Computed values

## AgCd2AlS4 (space group I-42m)
r2SCAN+D3(BJ)-ATM results
remark: doubtful
hole mass (harmonic mean over directions): 1.313 m_e

## Ba2CaAlGaP4 (space group Cm)
r2SCAN meta-GGA results
remark: doubtful
hole mass (harmonic mean over directions): 0.818 m_e

## GeGaSbSe (space group P3m1), 2D form, 2 layers thick
rVV10 results
remark: doubtful: the gap is so narrow that the bands may be inverted
hole mass (harmonic mean over directions): 0.166 m_e

## HfTi3Pd4In2Sb2 (space group C2)
HSE06 hybrid DFT results
hole mass (harmonic mean over directions): 0.777 m_e

## BaHCl2 (space group P2/m)
rSCAN results
remark: doubtful
hole mass (harmonic mean over directions): 1.382 m_e

## YScGa6Al4N12 (space group C2)
r2SCAN meta-GGA results
hole mass (harmonic mean over directions): 1.969 m_e
median energy of the optical transitions: 7.426 eV
energy of mixing from YGa3Al2N6 and ScGa3Al2N6 in the C222 structure: 2.274 meV/atom

## ordered Sn0.5Si0.5O2 (space group F-43m)
DFT (PBEsol) results
remark: doubtful
hole mass (harmonic mean over directions): 2.517 m_e

## Al2Ga4N2P3As (space group P1)
r2SCAN meta-GGA results
remark: doubtful: the gap is so narrow that the bands may be inverted
hole mass (harmonic mean over directions): 0.264 m_e

## La3NOS2 (space group C2/m)
HISS+SOC results
remark: doubtful
hole mass (harmonic mean over directions): 1.684 m_e

## TlAsS2 (space group P-1), 2D form, 2 layers thick
SG4 results
hole mass (harmonic mean over directions): 0.821 m_e

## LiAgAl2Se4 (space group I-4)
HSE06 hybrid DFT results
hole mass (harmonic mean over directions): 1.369 m_e

## Ga2PAs (space group P21/m)
r2SCAN meta-GGA results
hole mass (harmonic mean over directions): 0.186 m_e

## YLuBiSbO8 (space group C2)
mBJ results
remark: doubtful
hole mass (harmonic mean over directions): 5.001 m_e

## Ca2Zr3O8 (calcium zirconium oxide) (space group C2/m)
DFT (PBEsol) results
remark: doubtful
hole mass (harmonic mean over directions): 1.959 m_e

## AlAsO4 (space group P21)
DFT (PBEsol) results
remark: doubtful
hole mass (harmonic mean over directions): 3.334 m_e

## LaBiIn2O6 (lanthanum bismuth indium oxide) (space group Pmn21)
revTPSS results
remark: doubtful
hole mass (harmonic mean over directions): 4.580 m_e

## MgCdZnSeS2 (space group C2)
r2SCAN meta-GGA results
hole mass (harmonic mean over directions): 0.498 m_e

## BiTe2 (space group C2/m), sheet, 1 layer
rVV10 results
hole mass (harmonic mean over directions): 0.181 m_e

## MgLi2SiSeS3 (space group Cm)
HSE06 hybrid DFT results
remark: doubtful
hole mass (harmonic mean over directions): 1.314 m_e

## Tl2O (thallium oxide) (space group R-3m), 2D form, 2 layers thick
rev-vdW-DF2 results
hole mass (harmonic mean over directions): 0.403 m_e

## Sn2Ge3Se4Te (space group Cm)
r2SCAN+SOC results
remark: doubtful
hole mass (harmonic mean over directions): 0.316 m_e

## YBr3 (space group R-3), sheet, 1 layer
rVV10 results
remark: doubtful
hole mass (harmonic mean over directions): 1.514 m_e

## CdSnO3 (space group P21/m)
DFT-LDA results
remark: doubtful
hole mass (harmonic mean over directions): 0.661 m_e

## Mg4ZnSTe2Se2 (space group P1)
PBEsol+D3(BJ) results
hole mass (harmonic mean over directions): 0.520 m_e
median energy of the optical transitions: 5.284 eV